First-principles data

* Cu2CdGeTeSe3 (No. 8), (001) surface: r2SCAN+rVV10 (remark: may be polar) surface formation energy 0.9 J m-2
* BaLa2ZnO5 (No. 140), (111) surface: DFT (r2SCAN) surface formation energy 1.0 J m-2
* MnFeCo6 (No. 38), (111) surface: DFT (r2SCAN) surface formation energy 2.6 J m-2
* NdCuAg (No. 12), (20-1) surface: DFT (r2SCAN) surface formation energy 1.0 J m-2
* Co5Ir2 (No. 12), (20-1) surface: DFT (r2SCAN) surface formation energy 2.4 J m-2
* SrAl2S4 (No. 166), (0001) surface: r2SCAN+rVV10 surface formation energy 0.1 J m-2
* RbCu3Se2 (No. 164), (10-12) surface: DFT (r2SCAN) surface formation energy 0.3 J m-2
* SbO(AsO4) (No. 19), (102) surface: DFT (r2SCAN) surface formation energy 1.1 J m-2
* AgCuAl2Se4 (No. 82), (211) surface: DFT (r2SCAN) surface formation energy 0.5 J m-2
* uklonskovite (NaMg(SO4)F·2H2O), (001) surface: DFT (r2SCAN) surface formation energy 0.3 J m-2
* X2-Y2SiO5 (No. 15), (11-1) surface: DFT (r2SCAN) surface formation energy 1.3 J m-2
* C1b MnAuSn, (331) surface: DFT (r2SCAN) surface formation energy 1.0 J m-2
* CsCl-type ZrZn, (211) surface: DFT (r2SCAN) surface formation energy 1.9 J m-2
* MnCd (No. 221), (100) surface: DFT (r2SCAN) surface formation energy 1.2 J m-2
* Mn4RuGa5 (No. 123), (111) surface: DFT (r2SCAN) surface formation energy 1.3 J m-2
* SrZn5 (No. 62), (201) surface: DFT (r2SCAN) surface formation energy 1.0 J m-2
* chalcopyrite BeSiAs2 (No. 122), (102) surface: DFT (r2SCAN) surface formation energy 1.1 J m-2
* SrCaFeTaO6 (No. 4), (110) surface: DFT (r2SCAN) surface formation energy 1.3 J m-2
* SrNiIn4 (No. 63), (110) surface, without spin polarization: DFT (r2SCAN) surface formation energy 0.8 J m-2
* HgAl2Te4 (No. 82), (110) surface: r2SCAN+rVV10 (remark: may be polar) surface formation energy 0.6 J m-2
* Ni7Zn2Ga3 (Fmmm), (110) surface, no spin: DFT (r2SCAN) surface formation energy 1.6 J m-2
* Li3SbO4 (No. 13), (100) surface: r2SCAN+rVV10 (remark: may be polar) surface formation energy 3.3 J m-2
* rock-salt InP (Fm-3m), (110) surface: DFT (r2SCAN) surface formation energy 0.6 J m-2 [experimental value: InP (F-43m): surface energy 0.86 J/m² (single crystal, (110) face, indentation bend fracture)]
* Ba(BF4)F (P21/m), (110) surface: DFT (r2SCAN) surface formation energy 0.3 J m-2
* Pr2CuSi2 (C2/m), (20-1) surface: DFT (r2SCAN) surface formation energy 0.9 J m-2
* ErBi2O4I (No. 123), (001) surface: r2SCAN+rVV10 surface formation energy 0.4 J m-2
* Mg4TeSe2S (No. 115), (114) surface: DFT (r2SCAN) surface formation energy 0.5 J m-2
* Mn5Ge3 (No. 193), (10-12) surface: DFT (r2SCAN) surface formation energy 1.1 J m-2
* Sr3Pt4Cd7 (Immm), (013) surface: DFT (r2SCAN) surface formation energy 0.8 J m-2
* D022-TiGa3 (I4/mmm), (001) surface: DFT (r2SCAN) surface formation energy 1.6 J m-2
* Co3Ni7 (No. 12), (11-2) surface: DFT (r2SCAN) surface formation energy 2.2 J m-2
* LaY7O12 (C2/c), (110) surface: DFT (r2SCAN) surface formation energy 1.2 J m-2